DFT results

wurtzite CuCl in P63mc, -0.8% uniaxial strain along [1-100] / revPBE / mean electron effective mass: 0.29 electron masses [observed: unstrained CuCl (γ, F-43m): electron mass 0.415 m_e]